Calculated properties

DD-RSH-CAM gives H on Se's site in rhombohedral Bi2Se3 [R-3m] (on the 6c site with 3 Bi neighbours at a mean 2.85 Å) a H–Bi nearest-neighbour bond length for charge +1 of 1.89 angstrom and a H displacement from the ideal lattice site, charge state +1 of 0.96 angstrom.